Simulation summary

| compound | symmetry | case | method | result |
|---|---|---|---|---|
| Mg2PtSn | P63/mmc | (0001) surface, 12.6 Å film | r2SCAN | mean distance to the nearest neighbour 2.715 Å; distance between the film's outermost nuclei 11.20 Å; shortest distance between two atoms 2.663 Å |
| Ti3MoIr(001) | Cmcm | 8.8 Å thick | r2SCAN | mean distance to the nearest neighbour 2.582 Å; distance between the film's outermost nuclei 6.581 Å; shortest distance between two atoms 2.523 Å |
| Ba2Mg2ScBi4(001) | C2/m | 7.2 Å thick | r2SCAN | mean distance to the nearest neighbour 3.051 Å; distance between the film's outermost nuclei 5.355 Å; shortest distance between two atoms 2.875 Å |
| silver monochloride (AgCl) | R3m | (11-20)-oriented surface, 4.2 Å thick | PBEsol | mean distance to the nearest neighbour 2.436 Å; distance between the film's outermost nuclei 2.926 Å; shortest distance between two atoms 2.418 Å |
| ScHf4Zn5(110) | P4/mmm | 9.2 Å thick | r2SCAN | mean distance to the nearest neighbour 2.796 Å; distance between the film's outermost nuclei 7.299 Å; shortest distance between two atoms 2.746 Å |
| Sb6S4Te5 | Cm | sheet, 1L nanosheet | r²SCAN+D3(BJ) | mean distance to the nearest neighbour 2.781 Å; height between the outermost atoms 7.371 Å; lattice constant a 4.106 Å; lattice constant b 21.26 Å |
| Zn4Al | - | (10-11) film, thickness ≈ 10 Å, indexed as {733} in the underlying cubic cell, Ag substituted for the outermost Zn | PBEsol | mean distance to the nearest neighbour 2.605 Å; height between the outermost atoms 9.358 Å; distance from a replaced site to the nearest atom of the rest of the film 2.630 Å |
| Fr2NbSeBr5(100) | I4mm | 15.1 Å thick | HSE06 | mean distance to the nearest neighbour 2.813 Å; distance between the film's outermost nuclei 15.25 Å; shortest distance between two atoms 2.302 Å |
| SrCuSb | P63/mmc | (11-20) surface, 8.9 Å film | r2SCAN | mean distance to the nearest neighbour 2.747 Å; distance between the film's outermost nuclei 6.927 Å; shortest distance between two atoms 2.487 Å |
| Na3Ba3AsSb2 | - | (10-10) film, thickness t ≈ 7 Å (ordered-cell indices), Sr substitution at the outermost Ba sites | PBEsol | mean distance to the nearest neighbour 3.179 Å; height between the outermost atoms 5.311 Å; distance from a replaced site to the nearest atom of the rest of the film 3.159 Å |
| TaNi2S3 | P21/m | sheet, 1L nanosheet | r²SCAN+D3(BJ) | mean distance to the nearest neighbour 2.255 Å; height between the outermost atoms 3.224 Å; lattice constant a 3.430 Å; lattice constant b 10.24 Å |
| high-pressure orthorhombic iron tetraphosphide(010) | - | 10.1 Å thick | r2SCAN | mean distance to the nearest neighbour 2.148 Å; distance between the film's outermost nuclei 8.856 Å; shortest distance between two atoms 2.063 Å |